the formation of the [Si(H<sub>2</sub>SiO<sub>4</sub>)(H<sub>3</sub>SiO<sub>4</sub>)(OH)<sub>2</sub>]⁻ anion by H⁺ release from aqueous [Si(H<sub>3</sub>SiO<sub>4</sub>)<sub>2</sub>(OH)<sub>2</sub>] (ligand, in any protonation state: silicate) was studied in ωB97M-V/SMD//B3LYP-D4 with no outer waters and a literature proton hydration energy (remark: this method missed its lab check; the method's mean absolute error on like measurements is 4.1 log units), where its pK_a at 25 °C equals 6.3 and its standard molar Gibbs energy of reaction at 25 °C equals 36.0 kJ mol⁻¹.
Within ωB97M-V/C-PCM//B3LYP-D4 with no outer waters and a literature proton hydration energy, the aqueous equilibrium [Ce(NH3)(H2O)8]³⁺ ⇌ [Ce(NH3)(OH)(H2O)6]²⁺ + H2O + H⁺ (remark: the same calculation in ωB97M-V/SMD missed its lab check) is found to have a pK_a at 25 °C of 1.6.